formula	symmetry	theory	mean force-constant self-term for Sr [N/m]	mean force-constant self-term for N [N/m]	mean force-constant self-term for F [N/m]
Sr4NF5	Immm	r²SCAN	124	109	65